DFT results

At the r2SCAN+rVV10 level, NH4Mo6S12·3NH3 [#6] shows a theoretical band-gap energy of 0.0 eV.
According to GW (G0W0@r2SCAN), magnesite (MgCO3) [#167] has a theoretical band-gap energy of 9.1 eV.
At the DFT-HSE06 level, Ba5Ir2O12 [R-3m] shows a theoretical band-gap energy of 1.1 eV.
According to DFT-HSE06, Sr2Al2Ge2Te [R-3m] has a theoretical band-gap energy of 0.1 eV.
According to DFT-r2SCAN, V3Mn5Si16 [Fmmm] has a theoretical band-gap energy of 0.0 eV.
According to DFT-HSE06, SrGa6Al6O19 [#186] has a theoretical band-gap energy of 4.9 eV.
According to r2SCANh, La7Cu8RhO16 [#12] has a theoretical band-gap energy of 2.9 eV.
At the DFT-HSE06 level, In4TeSe3 [#156] shows a theoretical band-gap energy of 0.8 eV.
At the DFT-HSE06 level, Sc3AlO6 [#206] shows a theoretical band-gap energy of 4.8 eV.
According to r2SCAN+rVV10, LiPdCuSn [#216] has a theoretical band-gap energy of 0.0 eV.
According to DFT-HSE06, perovskite ScRhO3 has a theoretical band-gap energy of 2.9 eV.
According to r2SCANh, PbGe51 [#146] has a theoretical band-gap energy of 0.7 eV.
At the DFT-HSE06 level, MgAl2SnP4 [Pc] shows a theoretical band-gap energy of 2.0 eV.
At the HSEsol level, Al4Si2C5 [#14] shows a theoretical band-gap energy of 2.3 eV.
According to DFT-HSE06, Ca3Mg2WSi2O12 [#142] has a theoretical band-gap energy of 4.2 eV.
According to DFT-HSE06, BaSi5PN9 [#8] has a theoretical band-gap energy of 5.2 eV.